With SevenNet-l3i5 (machine-learned potential), we obtain for MoCoRh5Ga (Pmmm) a bulk modulus of 246 GPa.